Computed values

Au2 Ga2 Se1 Te3 (C2) | PET-OMat-S (machine-learned potential) (remark: doubtful: the cell and its end members may not have kept one structure) | E_mix (ref. AuGaTe₂ and AuGaSe₂, both I4̄2d) 7.054 meV/atom